Simulation summary

orthorhombic CoF4K in Cmcm, no. 63 / r²SCAN linear response / magnon speed by linear response 29.9 km/s / mean-field Néel temperature by linear response 487 K
orthorhombic CsFeMgTe3 in Cmcm, no. 63 / r²SCAN linear response / magnon speed by linear response 47.8 km/s
tetragonal Cl2Co in P42/nmc, no. 137, transition: Néel / r²SCAN linear response / magnon speed by linear response 9.3 km/s
La2NiO4 in I4/mmm / r²SCAN linear response / magnon speed by linear response 72.4 km/s
trigonal Mn2N2Sr in P-3m1, no. 164 / r²SCAN linear response / magnon speed by linear response 45.6 km/s
orthorhombic CoFO2Sr in Pmmm, no. 47 / r²SCAN linear response / magnon speed by linear response 24.7 km/s